Computed values

When P incorporated on the S sublattice in zinc-blende ZnS (F-43m) is calculated with DD-RSH-CAM, the d_min(P–Zn), q = -1 is 2.28 Å and the P off-site displacement, q = -1 is 0.01 Å.